Calculated properties

At the PBEsol level, As_Sb[0] (next to 5 In and 1 Sb) in monoclinic In3AsSb2 (Cm) (24-atom cell) shows a density of states within about 0.4 eV of the Fermi level of 0.370 states/eV per atom. According to SevenNet-0 (machine-learned potential), S_Te (site 5 of 6) in triclinic Mg3CdZn2Te6 (P1) (1 in 24) has a substitution energy of -0.67 eV.